DFT results

InB4P3As2 [Imm2, no. 44] | PET-OMAD-S (machine-learned potential) | arithmetic mean of the Voigt and Reuss shear moduli: 85.48 GPa | VRH Young's modulus: 208.6 GPa | Poisson's ratio νH in the Hill approximation: 0.220 | estimated Vickers hardness (empirical correlation): 12.91 GPa | longitudinal wave velocity of the polycrystalline aggregate: 7.210 km s⁻¹ | shear sound speed (polycrystalline): 4.319 km s⁻¹
Ge3Si [R3m] | HSE12 | cell volume per atom: 21.9 Å³/atom
Rb2SF4Br2 [I4/mmm] | r2SCAN meta-GGA | calculated direct gap Eg,dir: 1.487 eV
V3Ru2Ir [C2/m] | DFT (PBEsol) (remark: without LO-TO splitting) | ω_max(Γ): 250 cm⁻¹
aluminum phosphide [P4_2/mnm, no. 136], ε_[001] = -3%, uniaxial | r2SCAN meta-GGA | strain energy: 8.705 meV per atom | axial stress under uniaxial loading (tensile positive): -4.358 GPa
ZrHf3CN3 [Pm-3m, no. 221] | DFT-LDA | heat of formation: -1.92 eV/atom
Ta3W2Ru [P3m1] | DFT-LDA | average DOS within approximately ±0.2 eV of the Fermi level: 0.512 states/eV per atom
Zn2Cd3S4Se [R3m, no. 160] | PBE0+SOC (remark: without LO-TO splitting) | ω_max(Γ): 332 cm⁻¹